Computed values

BiCoLa<sub>3</sub> (100) [I4/mcm, No. 140], t<sub>film</sub> = 7.4 Å by PBEsol -> γ<sub>surf</sub> 0.80 J/m^2
ZnCd<sub>3</sub>STe<sub>3</sub> (11-20) [R3m, No. 160], t<sub>film</sub> = 11.0 Å by HSE06 -> γ<sub>surf</sub> 0.22 J/m^2
AuPdSb<sub>2</sub> (10-10) [P-3m1, No. 164], t<sub>film</sub> = 3.7 Å by HSE06 (remark: doubtful: it includes the strain energy of another functional's geometry) -> γ<sub>surf</sub> 0.36 J/m^2
ZnLa<sub>2</sub>Mg (110) [P4/mmm, No. 123], t<sub>film</sub> = 10.7 Å by r2SCAN+SOC (remark: doubtful: it includes the strain energy of another functional's geometry) -> γ<sub>surf</sub> 0.83 J/m^2
Sc4Ru3Ga [R-3m], (10-10) surface, 5.2 Å film by HSEsol (remark: doubtful: it includes the strain energy of another functional's geometry) -> γ<sub>surf</sub> 2.20 J/m^2
NiTiSc (001) [Pnma, No. 62], t<sub>film</sub> = 14.7 Å by r²SCAN -> γ<sub>surf</sub> 1.91 J/m^2
B<sub>3</sub>PAsSb (010) [Cm, No. 8], t<sub>film</sub> = 3.4 Å by PBEsol -> γ<sub>surf</sub> 1.18 J/m^2
CuBSe2 [Pna21], (010) surface, 7.3 Å film by SevenNet-l3i5 (machine-learned potential) -> γ<sub>surf</sub> 0.17 J/m^2
Zn<sub>2</sub>PtCo (110) [Fm-3m, No. 225], t<sub>film</sub> = 10.4 Å by mBEEF (remark: doubtful: it includes the strain energy of another functional's geometry) -> γ<sub>surf</sub> 0.73 J/m^2
BiCsSTe (11-20) [R3m, No. 160], t<sub>film</sub> = 10.9 Å by PET-OMat-S (machine-learned potential) -> γ<sub>surf</sub> 0.22 J/m^2
Sr<sub>2</sub>SbBr (11-20) [R-3m, No. 166], t<sub>film</sub> = 4.7 Å by PET-MAD-S 1.6 (machine-learned potential) -> γ<sub>surf</sub> 0.53 J/m^2
LaFeSi2 [Cmcm], (100) surface, 6.2 Å film by HSE06 (remark: doubtful: it includes the strain energy of another functional's geometry) -> γ<sub>surf</sub> 0.87 J/m^2
La2GaTe [Cmcm], (001) surface, 13.1 Å film by PBEsol -> γ<sub>surf</sub> 0.92 J/m^2
Co<sub>2</sub>HfSc (110) [P4/mmm, No. 123], t<sub>film</sub> = 4.4 Å by PET-OMat-S (machine-learned potential) -> γ<sub>surf</sub> 1.53 J/m^2
Au<sub>2</sub>RhSc (100) [I-4m2, No. 119], t<sub>film</sub> = 4.0 Å by PET-OMat-S (machine-learned potential) -> γ<sub>surf</sub> 1.29 J/m^2
Au<sub>4</sub>HfMg<sub>3</sub> (110) [P4/mmm, No. 123], t<sub>film</sub> = 11.4 Å by PBEsol -> γ<sub>surf</sub> 1.15 J/m^2
diindium selenide (0001) [P6<sub>3</sub>/mmc, No. 194], t<sub>film</sub> = 16.9 Å by PBEsol -> γ<sub>surf</sub> 0.29 J/m^2
CdInAsS [R3m], (11-20) surface, 8.5 Å film by r²SCAN -> γ<sub>surf</sub> 0.48 J/m^2
Al<sub>5</sub>P<sub>2</sub>Sb<sub>3</sub> (11-20) [R3m, No. 160], t<sub>film</sub> = 8.3 Å by SCAN (remark: doubtful: it includes the strain energy of another functional's geometry) -> γ<sub>surf</sub> 0.64 J/m^2
InRh<sub>2</sub>Fe (110) [Fm-3m, No. 225], t<sub>film</sub> = 8.7 Å by rMS-RPBEl (remark: doubtful: it includes the strain energy of another functional's geometry) -> γ<sub>surf</sub> 1.57 J/m^2
AgCa<sub>2</sub> (101) [I4/mcm, No. 140], t<sub>film</sub> = 12.2 Å by LDA (remark: doubtful: it includes the strain energy of another functional's geometry) -> γ<sub>surf</sub> 0.80 J/m^2
In<sub>2</sub>GeS (110) [I-42d, No. 122], t<sub>film</sub> = 8.5 Å by sX-LDA (remark: doubtful: it includes the strain energy of another functional's geometry) -> γ<sub>surf</sub> 0.55 J/m^2
LaIrAl [P-62m], (10-10) surface, 6.1 Å film by PET-OMat-S (machine-learned potential) -> γ<sub>surf</sub> 1.01 J/m^2
BiF3 [Cmcm], (100) surface, 9.5 Å film by PBEsol -> γ<sub>surf</sub> 0.50 J/m^2
InAuAs2 [C2/m], (010) surface, 7.4 Å film by HSE06 (remark: doubtful: it includes the strain energy of another functional's geometry) -> γ<sub>surf</sub> 0.67 J/m^2
Mo<sub>5</sub>W<sub>2</sub> (001) [I4/mmm, No. 139], t<sub>film</sub> = 11.0 Å by vdW-DF3-opt1 (remark: doubtful: it includes the strain energy of another functional's geometry) -> γ<sub>surf</sub> 3.58 J/m^2
Sc2TeS [R3m], (11-20) surface, 5.6 Å film by PBEsol -> γ<sub>surf</sub> 1.05 J/m^2
Ba2SrMg [P4/mmm], (110) surface, 12.2 Å film by MS0 (remark: doubtful: it includes the strain energy of another functional's geometry) -> γ<sub>surf</sub> 0.35 J/m^2
Zn<sub>6</sub>Au<sub>8</sub>Pd (0001) [R-3, No. 148], t<sub>film</sub> = 10.6 Å by PBEsol -> γ<sub>surf</sub> 0.88 J/m^2
Cu2O [Cmcm], (100) surface, 11.0 Å film by HSE06 -> γ<sub>surf</sub> 0.38 J/m^2
Mn<sub>2</sub>NbHf (110) [Fm-3m, No. 225], t<sub>film</sub> = 8.7 Å by r²SCAN (remark: doubtful: it includes the strain energy of another functional's geometry) -> γ<sub>surf</sub> 2.12 J/m^2
In<sub>2</sub>PSb (001) [P2<sub>1</sub>/m, No. 11], t<sub>film</sub> = 10.8 Å by HSE06 (remark: doubtful: it includes the strain energy of another functional's geometry) -> γ<sub>surf</sub> 0.24 J/m^2